LAK gives interstitial O in a stack of amorphous HfO2 between TiN(001) electrodes (9.0 Å from the electrode's outer plane at interface 1, in the amorphous HfO2, 8.6×10¹³ per cm²) (remark: one site in one model; includes a wider rearrangement of the stack; a lone defect's would differ; only one void was searched; not checked against measurements) a ΔE<sub>f</sub> at the gate-electrode Fermi level, O<sub>2</sub> molecules as reference of -3.94 eV.